DFT results

Calculations on vacancy-mediated Ir diffusion in titanium diboride (P6/mmm) (on Ti's site, paired with a vacancy of Ti) with RPBE on r2SCAN geometries (remark: not checked against measurements; activation energies built on it missed their lab check) yield a migration barrier (within the (001) plane) of 5.33 eV, a upper bound on the migration barrier (in all three dimensions) of 8.56 eV and a top of the highest hop in which the guest moves (above the lowest guest-vacancy pair) of 4.08 eV.

Calculations on diffusion of the pair of substitutional S and a vacancy on Ir sites along the Σ5 (310)[001] symmetric tilt grain boundary in CsCl-type IrAl with PBEsol (remark: not checked against measurements; a lower path may exist) yield a migration barrier (along [001]) of 2.36 eV.

Calculations on diffusion of the pair of substitutional As and a vacancy on Si sites along the (114)[1-10] symmetric tilt grain boundary in C11b WSi2 with RPBE (remark: not checked against measurements) yield a migration barrier (along [1-10]) of 1.86 eV, a migration barrier (along [22-1]) of 2.85 eV, a migration barrier in the easiest direction minus the bulk's of 0.94 eV and a migration barrier in the easiest direction minus the bulk's, plus the segregation energy of -1.06 eV.

Calculations on vacancy-mediated diffusion of substitutional Co paired with a vacancy on the Rh sublattice along the Σ3 (111)[1-10] symmetric tilt boundary of CsCl-type RhAl with PBEsol (remark: not checked against measurements; a path might leave an antisite behind; may depend on the cell's width) yield a migration barrier (along [1-10]) of 2.61 eV, a migration barrier (along [11-2]) of 2.61 eV, a migration barrier in the easiest direction minus the bulk's of -1.01 eV and a migration barrier in the easiest direction minus the bulk's, plus the segregation energy of -1.23 eV.

With optB86b-vdW on r2SCAN geometries, we obtain for Pt hopping between interstitial positions in trinickel silicide (Pm-3m) (remark: not checked against measurements) a migration barrier (in all three dimensions) of 1.37 eV and a solution energy at the highest saddle (against bulk Pt) of 4.68 eV.

Calculations on Bi migration by the vacancy mechanism in NiSi (Pnma) (on Si's site, paired with a vacancy of Si, axes b < a < c) with r2SCAN (remark: not checked against measurements; activation energies built on it missed their lab check) yield a migration barrier (along [010]) of 1.48 eV, a upper bound on the migration barrier (in all three dimensions) of 1.95 eV and a top of the highest hop in which the guest moves (above the lowest guest-vacancy pair) of 0.58 eV.

Calculations on vacancy-mediated Au diffusion in hafnium (P6<sub>3</sub>/mmc) (on Hf's site, paired with a vacancy of Hf) with RPBE on r2SCAN geometries (remark: not checked against measurements) yield a migration barrier (within the (001) plane) of 0.74 eV, a upper bound on the migration barrier (in all three dimensions) of 0.87 eV, a top of the highest hop in which the guest moves (above the lowest guest-vacancy pair) of 0.68 eV and a solute-vacancy binding energy (positive if they attract) of 0.12 eV.

With RPBE on r2SCAN geometries, we obtain for vacancy-mediated Co diffusion in tantalum nitride (P-62m) (on Ta's site, paired with a vacancy of Ta) (remark: not checked against measurements; a lower path may be missing; activation energies built on it missed their lab check) a migration barrier (along [001]) of 3.04 eV and a top of the highest hop in which the guest moves (above the lowest guest-vacancy pair) of 1.07 eV.

With r2SCAN, we obtain for Si hopping between interstitial positions in tungsten (Pm-3n) (remark: not checked against measurements; activation energies built on it missed their lab check) a migration barrier (in all three dimensions) of 0.21 eV.

Calculations on diffusion of the interstitial C in bulk RuAl with r2SCAN (remark: this method missed its lab check) yield a migration barrier of 1.72 eV.

Calculations on diffusion of the pair of substitutional Co and a vacancy on Cu sites in bulk θ-CuAl2 with RPBE (remark: not checked against measurements) yield a migration barrier of 1.87 eV.

Calculations on Be migration by the vacancy mechanism in ScAl (Pm-3m) (on Al's site, paired with a vacancy of Al) with PBEsol on r2SCAN geometries (remark: not checked against measurements; the whole cell distorts, so it may depend on the cell's size; an upper bound; activation energies built on it missed their lab check) yield a migration barrier (in all three dimensions) of 2.61 eV and a top of the highest hop in which the guest moves (above the lowest guest-vacancy pair) of 2.48 eV.

With r2SCAN, we obtain for vacancy-mediated Ge diffusion in ditungsten carbide (P-31m) (on W's site, paired with a vacancy of W) (remark: not checked against measurements; activation energies built on it missed their lab check) a migration barrier (along [001]) of 3.31 eV, a upper bound on the migration barrier (in all three dimensions) of 3.77 eV and a top of the highest hop in which the guest moves (above the lowest guest-vacancy pair) of 2.86 eV.

With RPBE on r2SCAN geometries, we obtain for vacancy-mediated Mn diffusion in RuTi (Pm-3m) (on Ti's site, paired with a vacancy of Ti) (remark: not checked against measurements; an upper bound; a lower path may be missing; activation energies built on it missed their lab check) a migration barrier (in all three dimensions) of 2.43 eV and a top of the highest hop in which the guest moves (above the lowest guest-vacancy pair) of 2.18 eV.

Calculations on vacancy-mediated Cu diffusion in OsAl (Pm-3m) (on Os's site, paired with a vacancy of Os) with RPBE on r2SCAN geometries (remark: not checked against measurements; an upper bound; activation energies built on it missed their lab check) yield a migration barrier (in all three dimensions) of 2.88 eV and a top of the highest hop in which the guest moves (above the lowest guest-vacancy pair) of 1.85 eV.

With r2SCAN, we obtain for diffusion of the pair of substitutional S and a vacancy on Si sites along the coincidence interface of tetragonal MoSi2(110) with Ru(0001) (matched at 7:19 surface cells, rotated by 4.2°, Ru strained by 1.6% and 1.3%) (remark: this method missed its lab check; an idealized interface) a migration barrier (along [-111]) of 2.32 eV, a migration barrier (in the plane, perpendicular to [-111]) of 2.32 eV, a migration barrier in the easiest direction minus the bulk's of 1.17 eV and a migration barrier in the easiest direction minus the bulk's, plus the segregation energy of 0.17 eV.

Calculations on Ru migration by the interstitial mechanism in Ta4N3 (I4/mmm) (vacancy-ordered rock-salt structure) with PBEsol on r2SCAN geometries (remark: not checked against measurements; a lower path may be missing) yield a migration barrier (within the (001) plane) of 3.06 eV, a migration barrier (in all three dimensions) of 3.75 eV and a solution energy at the highest saddle (against bulk Ru) of 8.99 eV.

Calculations on Ir migration by the interstitial mechanism in TiSi2 (Cmcm) (axes a < c < b) with RPBE on r2SCAN geometries (remark: not checked against measurements) yield a migration barrier (within the (010) plane) of 3.07 eV, a upper bound on the migration barrier (in all three dimensions) of 4.09 eV and a solution energy at the highest saddle (against bulk Ir) of 3.63 eV.

With RPBE on r2SCAN geometries, we obtain for vacancy-mediated Sb diffusion in titanium silicon carbide (P6<sub>3</sub>/mmc) (on Si's site, paired with a vacancy of Si) (remark: not checked against measurements; activation energies built on it missed their lab check) a migration barrier (within the (001) plane) of 0.72 eV and a top of the highest hop in which the guest moves (above the lowest guest-vacancy pair) of 0.72 eV.

With PBEsol on r2SCAN geometries, we obtain for Al migration by the vacancy mechanism in HfC (Fm-3m) (on Hf's site, paired with a vacancy of Hf) (remark: not checked against measurements; a lower path may be missing; activation energies built on it missed their lab check) a migration barrier (in all three dimensions) of 5.02 eV and a top of the highest hop in which the guest moves (above the lowest guest-vacancy pair) of 3.49 eV.

With PBEsol on r2SCAN geometries, we obtain for vacancy-mediated Ir diffusion in Nb<sub>4</sub>N<sub>3</sub> (I4/mmm) (on Nb's site, paired with a vacancy of Nb) (remark: not checked against measurements; activation energies built on it missed their lab check) a migration barrier (within the (001) plane) of 3.73 eV, a upper bound on the migration barrier (in all three dimensions) of 4.34 eV and a top of the highest hop in which the guest moves (above the lowest guest-vacancy pair) of 2.11 eV.

With PBEsol, we obtain for diffusion of the interstitial F along the coincidence interface of Al3Sc(111) with O-terminated α-quartz SiO2(0001) (matched at 3:4 surface cells, rotated by 30°, SiO2 strained by 1.7% and 1.7%) (remark: the same calculation in r2SCAN missed its lab check; an idealized interface; a lower structure may exist) a migration barrier (along [10-1]) of 1.83 eV, a migration barrier (along [-12-1]) of 1.83 eV, a migration barrier in the easiest direction minus the bulk's of 1.32 eV and a migration barrier in the easiest direction minus the bulk's, plus the segregation energy of -1.95 eV.

With r2SCAN, we obtain for Sb migration by the vacancy mechanism in MoSi2 (I4/mmm) (on Si's site, paired with a vacancy of Si) (remark: not checked against measurements; activation energies built on it missed their lab check) a migration barrier (within the (001) plane) of 0.99 eV, a upper bound on the migration barrier (in all three dimensions) of 1.96 eV and a top of the highest hop in which the guest moves (above the lowest guest-vacancy pair) of 0.87 eV.

Calculations on Pt hopping between interstitial positions in vanadium nitride (P-6m2) with r2SCAN (remark: not checked against measurements) yield a migration barrier (in all three dimensions) of 1.11 eV and a solution energy at the highest saddle (against bulk Pt) of 15.17 eV.

With RPBE on r2SCAN geometries, we obtain for Pt migration by the interstitial mechanism in ZrC (Fm-3m) (remark: not checked against measurements) a migration barrier (in all three dimensions) of 2.52 eV, a solution energy at the highest saddle (against bulk Pt) of 8.14 eV, an energy of the true interstitial above the lowest form, where it takes a host atom's site of 2.18 eV and a migration barrier as a true interstitial, never resting on a host atom's site of 0.34 eV.

With PBEsol on r2SCAN geometries, we obtain for vacancy-mediated Au diffusion in trimolybdenum silicide (Pm-3n) (on Mo's site, paired with a vacancy of Mo) (remark: not checked against measurements; an upper bound; activation energies built on it missed their lab check) a migration barrier (along [010]) of 3.32 eV, a upper bound on the migration barrier (in all three dimensions) of 3.63 eV and a top of the highest hop in which the guest moves (above the lowest guest-vacancy pair) of 1.80 eV.

With PBEsol on r2SCAN geometries, we obtain for Re migration by the interstitial mechanism in NiSi2 (Fm-3m) (remark: not checked against measurements) a migration barrier (in all three dimensions) of 4.92 eV and a solution energy at the highest saddle (against bulk Re) of 5.71 eV.

With PBEsol, we obtain for diffusion of the pair of substitutional P and a vacancy on Ni sites along the coincidence interface of NiAl(110) with Si-terminated 3C-SiC(111) (matched at 10:14 surface cells, rotated by 10.9°, SiC strained by 1.4% and -0.6%) (remark: the same calculation in r2SCAN missed its lab check; an idealized interface) a migration barrier (along [001]) of 3.00 eV.

With optB86b-vdW on r2SCAN geometries, we obtain for vacancy-mediated Os diffusion in hafnium nitride (Fm-3m) (on N's site, paired with a vacancy of N) (remark: not checked against measurements; activation energies built on it missed their lab check) a migration barrier (in all three dimensions) of 3.22 eV and a top of the highest hop in which the guest moves (above the lowest guest-vacancy pair) of 2.18 eV.

Calculations on vacancy-mediated Sc diffusion in dititanium nitride (P4<sub>2</sub>/mnm) (on Ti's site, paired with a vacancy of Ti) with PBEsol on r2SCAN geometries (remark: not checked against measurements; activation energies built on it missed their lab check) yield a migration barrier (in all three dimensions) of 2.36 eV and a top of the highest hop in which the guest moves (above the lowest guest-vacancy pair) of 1.63 eV.

With PBEsol on r2SCAN geometries, we obtain for Pd migration by the vacancy mechanism in NbSi2 (P6222) (on Nb's site, paired with a vacancy of Nb) (remark: not checked against measurements; an upper bound; activation energies built on it missed their lab check) a migration barrier (along [001]) of 4.83 eV, a upper bound on the migration barrier (in all three dimensions) of 5.01 eV and a top of the highest hop in which the guest moves (above the lowest guest-vacancy pair) of 3.90 eV.

Calculations on vacancy-mediated Mo diffusion in ruthenium monosilicide (Pm-3m) (on Si's site, paired with a vacancy of Si) with r2SCAN (remark: not checked against measurements; an upper bound; activation energies built on it missed their lab check) yield a migration barrier (in all three dimensions) of 3.26 eV and a top of the highest hop in which the guest moves (above the lowest guest-vacancy pair) of 2.49 eV.